{"formula": "NiIr₅", "sg": "Cmmm, orthorhombic", "case": "+2% biaxial strain in the (001) plane", "xc": "rev-vdW-DF2", "theoretical band gap [eV]": 0.0}
{"formula": "Cs2UO2Cl4", "sg": "C2/m", "case": "+2.25% biaxial strain in the (001) plane, other dimensions held", "xc": "MGGAC", "theoretical band gap [eV]": 2.4}
{"formula": "NbVO5", "sg": "P4/nmm", "xc": "LDA", "theoretical band gap [eV]": 1.6}
{"formula": "NaTbO2", "sg": "R-3m", "xc": "HSE06", "theoretical band gap [eV]": 4.5}